We ran BEEF-vdW on the point defect Au_Cd in ordered Cs2Cd0.5Zn0.5Pb (C2/m, monoclinic) (substitution level 1/4) (remark: doubtful: the moment doesn't fit the electron count, so bands are partly filled on this k-mesh) and found that its net spin moment of the cell is 0.762 μB and its largest spin moment on one atom is 0.076 μB. We ran SCAN+rVV10 on the point defect Mn_Al (next to 1 C and 3 N) in Al6C3N2 (R-3m, rhombohedral) (substitution level 1/24) and found that its net spin moment of the cell is 4 μB and its largest spin moment on one atom is 4.007 μB.